Simulation summary

We ran ωB97M-V//ωB97X-D3(BJ) on gaseous GeOI (name: iodooxogermanium) (remark: spin-contaminated) and found that its I 5p contribution to the orbital from which the electron is removed in vertical ionisation is 47 %, its Ge 4s contribution to the orbital from which the electron is removed in vertical ionisation is 22 %, its Ge 4p contribution to the orbital from which the electron is removed in vertical ionisation is 16 % and its O 2p contribution to the orbital from which the electron is removed in vertical ionisation is 11 %.